Simulation summary

Calculations on Cs6YS4 [P63mc] with r²SCAN+rVV10 yield a formation energy of -1.5 eV atom⁻¹.

With r²SCAN, we obtain for LiSrGa [I4/mmm] an orbital-resolved DOS at EF for Sr 4d (eV⁻¹ per Sr atom) of 0.36, an orbital-resolved DOS at EF for Ga 4s (eV⁻¹ per Ga atom) of 0.020 and an orbital-resolved DOS at EF for Ga 4p (eV⁻¹ per Ga atom) of 0.45.

With r²SCAN+rVV10, we obtain for CdInGaTeSe3 [P1] an average Bader volume of Cd of 22.5 Å^3, an average Bader volume of In of 21.9 Å^3, an average Bader volume of Ga of 15.5 Å^3, an average Bader volume of Te of 40.6 Å^3 and an average Bader volume of Se of 34.3 Å^3.

With r²SCAN, we obtain for CaScFe2Si2C [Cm, monoclinic] a Weiss constant θ of -865 K.